amorphous InGaZnO4 (a-InGaZnO4), Zn atom (bonded to 4 O; 2.71 Å from the defect) at interstitial H (charge -1; as a hydroxyl; nearest metals Ga at 2.3 Å, Ga at 2.4 Å, Ga at 2.7 Å, Zn at 2.7 Å and Zn at 2.7 Å); r2SCAN (remark: not checked against measurements; a learned potential made the glass; the structure isn't a minimum in HSE06; it may ionize in a larger cell; metals trap two of the electrons, and in HSE06 such forms are almost never as stable as charge +1; includes a lasting rearrangement of the glass; without the cell's charged background, about 0.2 eV higher per unit of positive charge; with the core hole its sign may differ); Zn 1s BE shift (initial state only) vs. mean Zn BE of the defect-free film: -0.21 eV; initial-state Zn 1s core-level binding energy shift relative to the same atom in the defect-free structure: -0.26 eV
amorphous In-Ga-Zn oxide (In:Ga:Zn = 1:1:4), Zn atom (bonded to 4 O; 3.36 Å from the defect) at an O vacancy (charge +2; the missing O was bonded to 1 In, 1 Ga and 1 Zn; nearest metals In at 2.2 Å, Zn at 2.3 Å, Ga at 2.8 Å, Zn at 3.1 Å and Zn at 3.4 Å); r2SCAN (remark: not checked against measurements; a learned potential made the glass; without the cell's charged background, about 0.2 eV higher per unit of positive charge; with the core hole its sign may differ); Zn 1s BE shift (initial state only) vs. mean Zn BE of the defect-free film: 0.38 eV; initial-state Zn 1s core-level binding energy shift relative to the same atom in the defect-free structure: 0.06 eV
amorphous In-Ga-Zn oxide (In:Ga:Zn = 2:1:3), Zn atom (bonded to 3 O and 1 H; to 4 O without the defect; 1.81 Å from the defect) at an O vacancy holding one H (charge -1; as H on metal; the missing O was bonded to 1 In, 1 Ga and 2 Zn; nearest metals In at 1.9 Å, Ga at 1.9 Å, Zn at 2.4 Å, Zn at 2.4 Å and Zn at 3.4 Å); r2SCAN (remark: not checked against measurements; a learned potential made the glass; it may ionize in a larger cell; metals trap two of the electrons, and in HSE06 such forms are almost never as stable as charge +1; without the cell's charged background, about 0.2 eV higher per unit of positive charge; with the core hole its sign may differ); Zn 1s BE shift (initial state only) vs. mean Zn BE of the defect-free film: 0.63 eV; initial-state Zn 1s core-level binding energy shift relative to the same atom in the defect-free structure: 0.66 eV
amorphous In-Ga-Zn oxide (In:Ga:Zn = 1:3:2), Zn atom (bonded to 4 O; 2.66 Å from the defect) at interstitial H (charge +1; as a hydroxyl; nearest metals Ga at 2.3 Å, Zn at 2.7 Å, In at 2.7 Å, Ga at 2.9 Å and In at 2.9 Å); r2SCAN (remark: not checked against measurements; a learned potential made the glass; without the cell's charged background, about 0.2 eV higher per unit of positive charge; with the core hole its sign may differ); Zn 1s BE shift (initial state only) vs. mean Zn BE of the defect-free film: 0.15 eV; initial-state Zn 1s core-level binding energy shift relative to the same atom in the defect-free structure: 0.21 eV